Si hopping along Si¹⁺-O-Si⁴⁺ at a Si(110)/SiO2 interface, model A (across 28: Si-O-Si 150°) at +1.7% strain / r²SCAN (VASP, relaxed, arrangements: 3) / energy difference for the hop (final minus initial): 1.11 eV